trivalent silicon defect bonded to three carbon atoms near the interface of SiO2 on the polar faces of 4H-SiC, 0.8 Å into the 4H-SiC from interface 1, the Si face, (0001), of 4H-SiC against SiO2, total charge -1, reaction: Si-H → H in one of that atom's back bonds
functional: r²SCAN + harmonic transition-state theory
remark: one path at one site in one model; the bonds that change differ from those named; only H's modes are counted; no tunnelling; the same calculation in HSE06 missed its lab check
H/D KIE for the reverse step at 125 °C: 2.3
H/D KIE for the reverse step at 400 °C: 1.8

a regular O atom near the interface of amorphous HfO2 on amorphous In2O3, 1.0 Å into the amorphous HfO2 from interface 1, total charge +1, reaction: O-H → H on another O, sought towards the channel's middle
functional: r²SCAN + harmonic transition-state theory
remark: one path at one site in one model; only H's modes are counted, with one too many at the saddle; no tunnelling; not checked against measurements
H/D KIE for the reverse step at 125 °C: 2.7
H/D KIE for the reverse step at 400 °C: 1.7

O vacancy near the interface of m-HfO2(001) on a-SiO2, 1.5 Å into the monoclinic HfO2 from interface 1, total charge 0, reaction: the O vacancy + H2 → 2 H on its cations
functional: r²SCAN + harmonic transition-state theory
remark: one path at one site in one model; the H2 is bound to the site; a doubtful saddle; no saddle lies above both ends; only H's modes are counted; no tunnelling; not checked against measurements
H/D KIE for the reverse step at 125 °C: 0.5
H/D KIE for the reverse step at 400 °C: 0.7

regular network O atom close to the interface of amorphous HfO2 on amorphous In3GaZn2O8, 0.4 Å into the amorphous HfO2 from interface 1, total charge +1, reaction: O-H → H on another O, sought towards the channel's middle
functional: r²SCAN + harmonic transition-state theory
remark: one path at one site in one model; only H's modes are counted, with one too many at the saddle; no tunnelling; not checked against measurements
H/D KIE for the reverse step at 125 °C: 1.9
H/D KIE for the reverse step at 400 °C: 1.4

germanium dangling bond with two Ge neighbors and one O neighbor, near the interface between Ge(001) and Al2O3, 0.3 Å into the Ge from interface 2, the lower (001) face of Ge against Al2O3, total charge 0, reaction: Ge• + H2 → Ge-H + H
functional: r²SCAN + harmonic transition-state theory
remark: one path at one site in one model; the released atom ends up bonded, not free; an end point may not be fully relaxed; more than one step, with one saddle converged; only H's modes are counted, with one too many at the saddle; no tunnelling; not checked against measurements
H/D KIE for the reverse step at 125 °C: 1.6
H/D KIE for the reverse step at 400 °C: 1.2

SiO2 on Si0.75Ge0.25(001) strained to Si, Si dangling bond (backed by two Si and one Ge, a model of the Pb1 centre) near the interface, 1.0 Å into the Si0.75Ge0.25 from interface 1, total charge +1, reaction: Si-H → bare Si + H in a nearby bond
functional: r²SCAN + harmonic transition-state theory
remark: one path at one site in one model; only H's modes are counted; no tunnelling; the same calculation in HSE06 missed its lab check
H/D KIE for the reverse step at 125 °C: 1.8
H/D KIE for the reverse step at 400 °C: 1.6

SiO2/Si(001) interface, Si dangling bond (backed by three Si, a model of the Pb1 centre) near the interface, 0.6 Å into the Si from interface 2, total charge 0, reaction: Si-H + H2O → Si-OH + H2
functional: r²SCAN + harmonic transition-state theory
remark: one path at one site in one model; the products have a lower arrangement; only H's modes are counted; no tunnelling; not checked against measurements
H/D KIE for the reverse step at 125 °C: 2.5
H/D KIE for the reverse step at 400 °C: 2.1

V_N near the Si3N4/GaN interface on the polar faces of GaN, 6.0 Å into the GaN from interface 2, the N face, (000-1), of GaN against Si3N4, total charge +2, reaction: H in the N vacancy → the vacancy + H on a nearby anion
functional: r²SCAN + harmonic transition-state theory
remark: one path at one site in one model; the products have a lower arrangement; only H's modes are counted; no tunnelling; not checked against measurements
H/D KIE for the reverse step at 125 °C: 4.1
H/D KIE for the reverse step at 400 °C: 2.4